First-principles data

tetragonal SnLuLa2 (P4/mmm) was studied in DFT-PBEsol, where its bulk resistivity at room temperature equals 68.9 μΩ cm.